ωB97X-D3(BJ) predicts that the reactant complex of the gas-phase protolysis Ir(Me-amd)(CO)2 + HI → IrI(CO)2 + HMe-amd (singlet; HMe-amd: N,N'-dimethylacetamidine, Me-amd: N,N'-dimethylacetamidinate) has a r(Ir–N) of the scissile bond of 2.08 angstrom, a bond order (Mayer) of the Ir–N bond broken on going from reactants to products of 1.09, a r(H–I) of the scissile bond of 1.75 angstrom, a bond order (Mayer) of the H–I bond broken on going from reactants to products of 0.68, an Ir–I distance (bond formed in the reaction) of 3.56 angstrom and a MBO of the Ir–I bond that forms in the reaction of 0.18.